DFT results

We ran GGA-PBE on an ultrathin sheet of TaS2 (under an in-plane biaxial strain of +4%) and found that its mean NN distance is 2.508 Å, its thickness d from the bottommost to the topmost atom is 2.947 Å, its minimum first-shell distance around Ta is 2.508 Å and its maximum distance from Ta to its first-shell neighbors is 2.508 Å. When ScBP2 (Amm2) is calculated with GGA-PBEsol, the mean atomic volume is 15.5 Å^3/atom. When CoNi4Al5 (P4/mmm) (+1% uniaxial strain parallel to [100]) is calculated with GGA-PBEsol, the mean atomic volume is 11.7 Å^3/atom. We ran LAK on Sc2BiFeO6 (Cm) (remark: doubtful) and found that its CBM effective mass is 4.34 m0. We ran GGA-PBE on TiMnO4 (Cmmm) and found that its maximum site-projected spin moment is 2.435 μB, its arithmetic mean of the Voigt and Reuss shear moduli is 100.8 GPa and its polycrystalline Young's modulus (Hill) is 262.6 GPa. When InNbO4 (P-4m2) is calculated with GGA-PBEsol, the formation energy per atom is -2.25 eV per atom. When In4Ga4SSe7 (P3m1) is calculated with DFT-LDA, the formation energy per atom is -0.51 eV per atom. We ran r²SCAN on AgCuSn8 (C222) and found that its DOS near E_F (about ±0.2 eV) is 0.399 states/eV per atom. When Zr3Si5C8 (P-4) is calculated with rSCAN, the CBM effective mass is 0.50 m0. When GaPNSb (P3m1) is calculated with DFT-LDA, the theoretical bandgap energy is 0.00 eV. We ran MACE-MPA-0 (machine-learned potential) on SnGe (P63/mmc) and found that its mean atomic volume is 25.1 Å^3/atom. We ran PET-MAD-S 1.6 (machine-learned potential) on MgCd2ZnS4 (P3m1) (-3.6% uniaxial strain along [11-20], other dimensions held) and found that its energy relative to the unstrained structure is 8.717 meV/atom and its axial stress under uniaxial loading (tensile positive) is -3.364 GPa. We ran PBE+rVV10L on Sc3HfRu8 (R3m) and found that its DOS near E_F (about ±0.4 eV) is 1.046 states/eV per atom. We ran rigid-ion Morse (force field) on Mg2Co3O5 (I-4m2) and found that its min. optical phonon freq. at Γ (imag. as negative) is 98.45 cm⁻¹. We ran DFT-LDA on β-Sb2Te3 (C2/m) and found that its formation energy per atom is -0.06 eV per atom. In experiments on Sb2Te3 (rhombohedral, R-3m), the formation enthalpy is -56.5 kJ/mol (298 K). We ran GGA-PBEsol on MnCoSi (Pnma) and found that its formation energy per atom is -0.49 eV per atom. We ran GGA-PBE on Pb2HfTiO6 (Pmm2) (remark: doubtful) and found that its CBM effective mass is 1.10 m0. When Ga5P2Bi3 (Imm2) (-1.5% equibiaxial strain in (100)) is calculated with GGA-PBE, the energy relative to the unstrained structure is 4.071 meV/atom and the ⟨σ_∥⟩ (tension positive) is -1.484 GPa. We ran GGA-PBEsol on ZrNbMo2N4 (P2/m) (-1.5% equibiaxial strain in (001)) and found that its maximum distance from N to its first-shell neighbors is 2.251 Å and its perpendicular strain ε_⊥ along the (001) normal is 0.708 %. When Hf3ReS8 (P-6m2) is calculated with PBE+D3(BJ), the ρ_calc is 6.647 g/cm3, the mean NN distance is 2.512 Å, the lattice parameter a is 3.436 Å, the c is 23.90 Å and the mean bond length between the Hf site and its 6 nearest neighbours is 2.541 Å. When Mg2CdZnO4 (Pm) (+1.6% biaxial strain in the (001) plane) is calculated with GGA-PBEsol, the energy relative to the unstrained structure is 2.919 meV/atom and the ⟨σ_∥⟩ (tension positive) is 2.414 GPa. We ran WC on Li2AgBi (F-43m) (+1.5% axial strain along [001] at fixed cross-section) and found that its DOS near E_F (about ±0.2 eV) is 0.068 states/eV per atom. We ran PW91 on ZnCdO2 (P4/mmm) and found that its density of states at the Fermi level is 0.046 states/eV per atom. When Sr6CN2Te (P4/mmm) (at a pressure of 1.5 GPa) is calculated with GGA-PBE, the mean atomic volume is 25.9 Å^3/atom.